{"formula": "pristine W(110)", "case": "H2O adsorbed on a full inhibitor layer of methanethiol (bound by MeSH → CH3S* + ½ H2; 8.1 per nm²), 1.48 nm² cell, gas at 10 Pa", "xc": "transition-state theory on r²SCAN+rVV10", "remark": "this method missed its lab check on layers' densities and losses", "log₁₀ of the equilibrium fractional surface coverage of the undissociated molecule at 250 °C, reactions excluded": -8.2}
{"formula": "a-HfO2 surface covered with fluorine at 6.7 atoms/nm²", "case": "MoOCl4 adsorbed, 1.19 nm² cell, gas at 10 Pa", "xc": "transition-state theory on r²SCAN+rVV10", "remark": "not checked against measurements; one patch of a glass that a learned potential made; the slab has a lower form", "log₁₀ of the equilibrium fractional surface coverage of the undissociated molecule at 250 °C, reactions excluded": 0.0}